[PBEsol] Fe2CaSiP, (100)-oriented film, about 8 Å thick, with strontium in place of the outermost calcium: mean density of states in a window of roughly ±0.2 eV centred on EF = 0.820 states/eV per atom, spin polarization near EF = -35.75 %, largest on-site spin moment = 1.536 Bohr magnetons
[BEEF-vdW] Cu5Ag (P4/mmm, No. 123): mean density of states in a window of roughly ±0.2 eV centred on EF = 0.290 states/eV per atom
[r2SCAN+SOC] WTa2Si2 (P4/mbm, No. 127), (101) slab, film 12.4 angstroms in thickness: mean density of states in a window of roughly ±0.2 eV centred on EF = 0.524 states/eV per atom
[r2SCAN] AmP (Fm-3m), (110) surface, 6.0 Å film: mean density of states in a window of roughly ±0.2 eV centred on EF = 1.334 states/eV per atom, spin polarization near EF = 85.26 %, largest on-site spin moment = 6.484 Bohr magnetons
[HSE03] MoNbS3Se (Pm, No. 6), two-dimensional (2D) nanosheet, number of layers: 4: mean density of states in a window of roughly ±0.2 eV centred on EF = 0.403 states/eV per atom
[r2SCAN] TiSi (Cmmm), (010) surface, 12.4 Å film: mean density of states in a window of roughly ±0.2 eV centred on EF = 0.634 states/eV per atom
[r2SCAN] ZrPdAs2 (P4/nmm, No. 129): mean density of states in a window of roughly ±0.2 eV centred on EF = 0.566 states/eV per atom
[HSE03] cerium monoxide (Fm-3m, No. 225): mean density of states in a window of roughly ±0.2 eV centred on EF = 0.442 states/eV per atom, Fermi velocity averaged over the Fermi surface = 2.752 10⁵ m/s
[HSE06] InGa3 (I4/mmm), (100) surface, 4.1 Å film (remark: doubtful): mean density of states in a window of roughly ±0.2 eV centred on EF = 0.343 states/eV per atom
[HSE06] Rh4WMg3 (I4/mmm, No. 139), (100) slab, film 8.7 angstroms in thickness: mean density of states in a window of roughly ±0.2 eV centred on EF = 0.348 states/eV per atom
[PBEsol] ordered Ga0.4Al0.6 (R-3m, No. 166): mean density of states in a window of roughly ±0.2 eV centred on EF = 0.388 states/eV per atom
[r2SCAN] Pt2Ir, (10-10)-oriented film, parent-cubic {211} orientation, with a thickness of about 12 Å: mean density of states in a window of roughly ±0.2 eV centred on EF = 1.411 states/eV per atom